First-principles data

When O13P4Rb2Si [P-1] is calculated with r2SCAN meta-GGA, the static dielectric constant κ is 5.9.

We ran r2SCAN meta-GGA on MgGeP2 [P-4m2] and found that its static dielectric constant κ is 11.2.

We ran r2SCAN meta-GGA on CuKSe [P63/mmc] and found that its static dielectric constant κ is 9.6.

We ran r2SCAN and HSE06 on alpha-MnSe [Fm-3m] and found that its static dielectric constant κ is 24.3. In the lab, MnSe (Fm-3m) shows a static permittivity of 22.6 (α, infrared reflectivity dispersion analysis).

When CaF6Mn [R-3] is calculated with r2SCAN+U and HSE06, the static dielectric constant κ is 5.4.

We ran r2SCAN and r2SCAN+rVV10 on Na3As-type Na3Sb and found that its static dielectric constant κ is 12.3.

When Mg2O8Ta2V [C2/c] is calculated with r2SCAN+U and HSE06, the static dielectric constant κ is 12.7.

We ran r2SCAN and r2SCAN+rVV10 on Ba4P3 [Pbam] and found that its static dielectric constant κ is 23.2.

When MnO24P6Ti4 [R-3] is calculated with r2SCAN+U and HSE06, the static dielectric constant κ is 12.3.

We ran r2SCAN and r2SCAN+rVV10 on ordered W0.75Mo0.25TeSe [P3m1] and found that its static dielectric constant κ is 14.3.

We ran r2SCAN meta-GGA on O2Si [Cmc21] and found that its static dielectric constant κ is 3.4. Experiment gives O2Si (amorphous, silica glass) a static permittivity of 3.8 (298 K).

When Al2S3 [Cmc21] is calculated with r2SCAN and r2SCAN+rVV10, the static dielectric constant κ is 9.0.

When BBaO5P [P3221] is calculated with r2SCAN meta-GGA, the static dielectric constant κ is 7.8.

We ran r2SCAN and HSE06 on Sr2CaIrO6 [P21/c] and found that its static dielectric constant κ is 16.3.

We ran r2SCAN+U and HSE06 on AlCoGaO4 [P41] and found that its static dielectric constant κ is 9.2.

We ran r2SCAN meta-GGA on Bi2F4O [C2/c] and found that its static dielectric constant κ is 27.9.